Calculated properties

At the r2SCAN level, the (001) surface plane of ErPS (No. 62) (terminated by 2 S, with Er beneath, from the bulk band edges) (remark: 4f levels left out) shows an electron affinity (EA) of 5.34 eV.